Calculated properties

Crystal & System & Theory & Remark & Result \\
\hline
gas-phase dissociative ionization e⁻ + Te(NH2)(NEt2) → Te(NH2) + NEt2⁺ (rearranged) + 2 e⁻ & - & r2SCAN-D4//ωB97X-D3(BJ) & not checked against measurements & 0 K thermochemical limit for the reaction 6.83 eV \\
SiHCl$_3$(ads) → SiHCl$_2$(ads) + Cl(ads) on Si-terminated IrSi(011), axes b < a < c, at an Si precoverage of 7.6 nm⁻² & 1.57 nm² of surface per periodic cell & harmonic transition-state theory on RPBE//rev-vdW-DF2 & the saddle is mainly another motion than the bond's breaking; the reactant is unbound in this method, so this means little & log10(k$_f$/s⁻¹) at 200 °C 6.5; log10(k$_f$/s⁻¹) at 300 °C 7.5; log10(k$_f$/s⁻¹) at 400 °C 8.2 \\
amorphous Si$_2$N$_2$O with one added Ir atom & q = -1 e, Fermi level in mid-gap, arithmetic mean over the global-minimum sites of the cells & r2SCAN+rVV10 on r2SCAN geometries & not checked against measurements; a learned potential made the glass; the guest binds to a flaw of the glass in some cells & solution energy relative to bulk Ir 2.04 eV; solution energy with a gas-phase Ir atom as reference -5.54 eV \\
the reaction CHCCHCHC* → CHCCH* + CHC* on N-terminated ε-TaN(10-11) & - & harmonic transition-state theory on r2SCAN+rVV10//rev-vdW-DF2 & the same calculation in rev-vdW-DF2 missed its lab check on barriers; the barrier may be far too high, as the path may not begin at the reactant's lowest pose & log10(k$_f$/s⁻¹) at 200 °C 3.4; log10(k$_f$/s⁻¹) at 300 °C 5.3; log10(k$_f$/s⁻¹) at 400 °C 6.6; log10 of the reverse reaction rate per site in s⁻¹ at unit coverages and 300 °C 1.9 \\